First-principles data

Compound, Space group, System, Theory, Result
ceria (CeO2), Fm-3m, interstitial F, the study of a defect in HSE06 (with r2SCAN's lattice and size correction), donor level below the CBM (HSE06) 1.89 eV; defect acceptor charge transition level (CTL) relative to EV from the HSE06 hybrid functional 1.62 eV; HSE06 depth of the defect's deepest level from the nearer band edge 1.62 eV
AgIn2SbTe2, I-4m2, "neutral Te vacancy defect (VTe), under tellurium-rich conditions", r2SCAN+rVV10, ΔEf 2.2 eV
ordered ScSe0.8S0.2, R-3m, -, r2SCAN+rVV10, ΔHf -1.9 eV/atom
Mn2VGe, F-43m, -, r2SCAN, elastic shear modulus 32 GPa; Young's modulus E 88 GPa
SrPd6Sb4, P-6m2, -, r2SCAN, elastic shear modulus 29 GPa; Young's modulus E 79 GPa
Cd8Zn23CoTe32, P-42m, -, PBEsol, magnetic moment 0.0 μB per atom
Mg3In5, I4/mmm, -, r2SCAN+rVV10, elastic shear modulus 17 GPa; Young's modulus E 46 GPa
Ca16RuSi7O32, P1, -, r2SCAN, calculated density 3.47 g/cc; E_compound − E_competing phases 43 meV per atom; E_coh 6.08 eV/atom
β-ZnP2, P21/c, -, r2SCAN, magnetic moment 0.0 μB per atom
Zr3N2, R-3c, -, PBEsol, magnetic moment 0.0 μB per atom
Lu17Al6RuO36, P1, -, r2SCAN, calculated density 8.57 g/cc; E_compound − E_competing phases 67 meV per atom; E_coh 6.95 eV/atom
Zr4CN3, Pm-3m, -, r2SCAN, surface energy weighted by Wulff facet area fractions 1.579 J/m2; largest {hkl} Wulff area fraction 100 %; equilibrium crystal shape (ECS) flatness 1; elongation of the Wulff shape 1; ECS sphericity 0.81; 5 nm particle formation energy -1.559 eV/atom